Simulation summary

With r2SCAN+rVV10, we obtain for GeNi₂Si₃Ti₃ (Cm, monoclinic) a DOS near E_F (about ±0.2 eV) of 0.432 states/eV per atom. Calculations on CoNiInSb (Pmma) with HSE06 hybrid DFT yield a calculated band gap of 0.00 eV. Calculations on MoNi₇ (P6̄m2, hexagonal) ((0001) biaxial strain, ε = -0.5%) with r2SCAN meta-GGA yield an out-of-plane strain normal to (0001) of 0.364 %. With MACE-MPA-0 (machine-learned potential), we obtain for Ba₂NbO₆Tl (I4/m, tetragonal) (remark: without LO-TO splitting) a highest optical phonon frequency at Γ of 689 cm^-1.